Computed values

[r2SCAN] reduced-density amorphous InGaZnO4 (ρ = 5.53 g cm⁻³), Zn atom (bonded to 5 O; 3.82 Å from the defect) at interstitial H (charge +1; as a hydroxyl; nearest metals Zn at 2.4 Å, Ga at 2.6 Å, Ga at 2.6 Å, In at 3.1 Å and Zn at 3.2 Å) (remark: not checked against measurements; a learned potential made the glass; without the cell's charged background, about 0.2 eV higher per unit of positive charge; with the core hole its sign may differ): initial-state Zn 1s binding-energy shift (relative to its element's mean in the defect-free film) = -0.40 eV, initial-state Zn 1s binding-energy shift (relative to the same atom without the defect) = 0.06 eV